Compound & Space group & System & Method & Remark & Result \\
\hline
α-Al$_2$O$_3$ & R$\bar{3}$c & $\mathrm{F_{O}}$-$\mathrm{Cl_{O}}$ pair, charge +1, spin 1/2, about C1 symmetry, nucleus: F with 2 Al at 1.77 to 1.81 Å, part of the defect, 2.51 Å from the atom with the most spin & DD-PBE0 on HSE06 geometries & this charge is never the stable one & isotropic ¹⁹F hyperfine coupling a 1526 MHz; axial ¹⁹F hyperfine coupling b (A∥ = a + 2b) 112 MHz; net spin on the atom (in its Voronoi cell) 0.150 electrons \\
HfO2 & Pca21 & F on O's site next to Sc on Hf's site, charge +1, spin 1/2, on the O site with 3 Hf at a mean 2.10 Å, about C1 symmetry, nucleus: F with 1 Sc at 2.15 Å, 2 Hf at 2.24 to 2.26 Å and 1 O at 2.47 Å, part of the defect, 2.96 Å from the atom with the most spin & PBEsol on HSE06 geometries & a lower, rearranged state exists; the electron may be partly the host's own; in a test radical the isotropic part was over 25% off the all-electron value & isotropic ¹⁹F hyperfine coupling a -0.64 MHz; axial ¹⁹F hyperfine coupling b (A∥ = a + 2b) 1.51 MHz \\
wurtzite GaN & P63mc & Mn on Ga's site next to interstitial F, charge 0, spin 3/2, about Cs symmetry, nucleus: F with 1 Mn at 1.82 Å and 2 Ga at 2.04 Å, part of the defect, 1.82 Å from the atom with the most spin & PBEsol on HSE06 geometries & in a test radical the isotropic part was over 25% off the all-electron value & isotropic ¹⁹F hyperfine coupling a 13.4 MHz; axial ¹⁹F hyperfine coupling b (A∥ = a + 2b) -8.60 MHz \\
monoclinic ZrO2 & P21/c & F on O's site next to Y on Zr's site, charge -1, spin 1/2, on the O site with 3 Zr at a mean 2.09 Å, about C1 symmetry, nucleus: F with 2 Zr at 2.18 to 2.24 Å, 1 Y at 2.24 Å and 1 O at 2.51 Å, part of the defect, 2.18 Å from the atom with the most spin & r²SCAN on HSE06 geometries & in a test radical the isotropic part was over 25% off the all-electron value & isotropic ¹⁹F hyperfine coupling a 11.1 MHz; axial ¹⁹F hyperfine coupling b (A∥ = a + 2b) 6.97 MHz \\
cassiterite (SnO$_2$) & - & $\mathrm{F_{O}}$-$\mathrm{Al_{Sn}}$ pair, charge +1, spin 1/2, about Cs symmetry, nucleus: F with 2 Sn at 2.18 to 2.19 Å and 1 Al at 2.21 Å, part of the defect, 2.98 Å from the atom with the most spin & HSE06 & in a test radical the isotropic part was over 25% off the all-electron value & isotropic ¹⁹F hyperfine coupling a -6.40 MHz; axial ¹⁹F hyperfine coupling b (A∥ = a + 2b) 1.48 MHz \\
ordered Hf$_{0.5}$Zr$_{0.5}$O$_2$ & Pc & $\mathrm{Si_{Hf}}$-$\mathrm{F_{O}}$ pair, polar orthorhombic phase, Hf and Zr in alternate (001) planes, charge 0, spin 1/2, on the O site with 2 Hf and 1 Zr at a mean 2.11 Å, about C1 symmetry, nucleus: F with 1 Hf at 2.07 Å and 1 Zr at 2.19 Å, part of the defect, 2.64 Å from the atom with the most spin & r²SCAN on HSE06 geometries & this charge is never the stable one; in a test radical the isotropic part was over 25% off the all-electron value & isotropic ¹⁹F hyperfine coupling a 244 MHz; axial ¹⁹F hyperfine coupling b (A∥ = a + 2b) 29.4 MHz \\
cubic In$_2$O$_3$ & - & $\mathrm{F_{i}}$-$\mathrm{Mg_{In}}$ pair, charge -1, spin 1/2, on the In site with 6 O at a mean 2.18 Å, about C1 symmetry, nucleus: F with 2 In at 2.13 to 2.16 Å and 1 O at 2.33 Å, part of the defect, 2.33 Å from the atom with the most spin & r²SCAN on HSE06 geometries & a lower, rearranged state exists; in a test radical the isotropic part was over 25% off the all-electron value & isotropic ¹⁹F hyperfine coupling a 115 MHz; axial ¹⁹F hyperfine coupling b (A∥ = a + 2b) 118 MHz \\
MgO & Fm-3m & F on O's site next to a vacancy of Mg, charge +1, spin 1, about Cs symmetry, nucleus: F with 5 Mg at 2.08 to 2.20 Å, part of the defect, 4.32 Å from the atom with the most spin & r²SCAN on HSE06 geometries & HSE06, which gave the structure, may spread the hole too far; in a test radical the isotropic part was over 25% off the all-electron value & isotropic ¹⁹F hyperfine coupling a -3.56 MHz; axial ¹⁹F hyperfine coupling b (A∥ = a + 2b) 1.16 MHz \\